- o-Hf0.5Zr0.5O2(100) on a-SiO2, Zr atom (bonded to 6 O at 2.04 to 2.26 Å; 2.3 Å from the defect's centre; 4.0 Å into the orthorhombic Hf0.5Zr0.5O2 from the interface) at an O vacancy (charge +2; 4.5 Å into the orthorhombic Hf0.5Zr0.5O2 from the interface) in a stack: PBEsol ΔSCF on HSE06 geometries (remark: atoms' shifts narrowly missed their lab check; one small model of the interface; the alloy is an ordered stand-in) ΔBE Zr 3d vs. the mean reference line in pristine orthorhombic Hf0.5Zr0.5O2 0.36 eV, initial-state term of the Zr 3d binding-energy shift relative to the average line in the orthorhombic Hf0.5Zr0.5O2 without the defect 0.39 eV, final-state part of the Zr 3d CLS vs. the mean line in the interior of defect-free o-Hf0.5Zr0.5O2 -0.03 eV